First-principles data

[r2SCAN on HSE06 geometries] monoclinic zirconium(IV) oxide, ruthenium incorporated on the zirconium sublattice, charge -1, spin 1/2, about C1 symmetry, nucleus: Zr with 7 O at 2.05 to 2.29 Å, 3.33 Å from the atom with the most spin (remark: not checked against measurements): quadrupole coupling eQVzz/h of ⁹¹Zr = -26.2 MHz